Formula  Space group  Case  Method  Remark  Energy of dissociatively adsorbed H2S with adjacent fragments, using the r²SCAN functional [eV]
(102) CoNiPt2 surface  P4/mmm  -  r2SCAN meta-GGA  on (102), S next to Ni, H to Ni and Pt  -1.72
(112) Ce2PdGa7 surface  P4mm  -  r2SCAN meta-GGA  on the PdGa side of (112), S next to Ce and Pd, H to Ce, Ga and Pd  -1.64
(101) La2Pt3GaSi4 surface  Ibam  -  r2SCAN meta-GGA  on (101), S next to Ga and La, H to La and Pt  -1.44
TmNiB4  Pbam  (211) surface  r2SCAN meta-GGA  on (211), next to B and Tm  -2.63